When La2PdAs (No. 63) is calculated with r2SCAN+rVV10, the real permittivity ε′ at 633 nm is 5.1 and the imaginary permittivity ε″ at 633 nm is 10. When WFe4Zn (No. 216) is calculated with r²SCAN, the real permittivity ε′ at 633 nm is 4.8 and the imaginary permittivity ε″ at 633 nm is 23. We ran r²SCAN on Y2Rh12P7 (No. 147) and found that its real permittivity ε′ at 633 nm is 6.1 and its imaginary permittivity ε″ at 633 nm is 21. We ran r²SCAN on Hf3Mn3Ge2Si (No. 189) and found that its real permittivity ε′ at 633 nm is 2.9 and its imaginary permittivity ε″ at 633 nm is 21.